First-principles data

According to rev-vdW-DF2, the reaction HCOOH* → HCOO* + H* on Ir(211) precovered with 1.6 hfac per nm² (1.82 nm² cell, hfac: hexafluoroacetylacetonate) (remark: this method missed its lab check on clean surfaces' barriers; the clean surface's cell may differ in width) has a transition-state destabilisation relative to the clean surface, both energies referenced to the gas (positive = less stable) of -0.19 eV. At the transition-state theory on r2SCAN+rVV10 level, a single Mo adatom on the Al(111) surface whose outermost layer is one-quarter In (remark: not checked against measurements; the adatom is metastable, as it's lower once it enters or rearranges the surface; functionals disagree on its spin; the added element's arrangement is assumed; the prefactor is assumed, and may be tenfold off) shows a rate constant k_hop(25 °C) per path, easiest direction of 3.3 s⁻¹, a rate constant k_hop(100 °C) per path, easiest direction of 1200 s⁻¹, a rate constant k_hop(250 °C) per path, easiest direction of 1.1e+06 s⁻¹ and a rate constant k_hop(400 °C) per path, easiest direction of 5.1e+07 s⁻¹.